Q: What does HSE06 give for Sr2ThF8 (space group I4/mmm)?
A: The theoretical least direct gap is 9.07 eV, the theoretical band gap with spin-orbit coupling is 9.04 eV and the theoretical least direct gap with spin-orbit coupling is 9.06 eV.

Task: estimate the HSE06 result for UTlKBr₆ (space group P3̄1c).
Answer: theoretical least direct gap 2.98 eV

Q: What does HSE06 give for C₁₀H₁₀F₆N₂O₄ (space group P2₁/c)?
A: The theoretical least direct gap is 5.75 eV and the theoretical band gap with spin-orbit coupling is 5.73 eV.

Q: What does HSE06 give for MgAlO₅P (space group P2₁/c)?
A: The theoretical least direct gap is 7.02 eV and the theoretical band gap with spin-orbit coupling is 6.97 eV.

Task: estimate the HSE06 result for C₁₆H₂₂N₂O₄S (space group P1).
Answer: theoretical least direct gap 2.52 eV and theoretical band gap with spin-orbit coupling 2.52 eV

Q: What does HSE06 give for MgAgLaTe₃ (space group P2₁/m)?
A: The theoretical least direct gap is 1.23 eV, the theoretical band gap with spin-orbit coupling is 0.87 eV and the theoretical least direct gap with spin-orbit coupling is 1.08 eV.

Q: What does HSE06 give for PaNiTlS₃ (space group Cmcm)?
A: The theoretical least direct gap is 1.51 eV, the theoretical band gap with spin-orbit coupling is 1.17 eV and the theoretical least direct gap with spin-orbit coupling is 1.37 eV.

Task: estimate the HSE06 result for BiHgSr₂P (space group P2₁/m).
Answer: theoretical least direct gap 0.20 eV, theoretical band gap with spin-orbit coupling 0.13 eV and theoretical least direct gap with spin-orbit coupling 0.13 eV

Q: What does HSE06 give for CoTl₃Cl₅ (space group I4/mcm)?
A: The theoretical least direct gap is 3.60 eV and the theoretical band gap with spin-orbit coupling is 3.50 eV.

Q: What does HSE06 give for CrS₂IO₈ (space group C2/m)?
A: The theoretical least direct gap is 2.96 eV and the theoretical band gap with spin-orbit coupling is 2.80 eV.

Task: estimate the HSE06 result for NpCe₂N₂Se₂ (space group C2/m).
Answer: theoretical least direct gap 1.04 eV

Q: What does HSE06 give for W₂MnRbO₈ (space group C2/m)?
A: The theoretical least direct gap is 3.47 eV and the theoretical band gap with spin-orbit coupling is 3.46 eV.